## barium scandium molybdenum oxide Ba₃Sc₂MoO₉ (P3̄m1)
r²SCAN shifted to the HSE06 gap results
ordinary refractive index at 589 nm: 2.27
refractive index along the c axis at 589 nm: 2.26

## AgBClF₄ (P4/nmm)
r²SCAN shifted to the HSE06 gap results
ordinary refractive index at 589 nm: 1.54
refractive index along the c axis at 589 nm: 0.57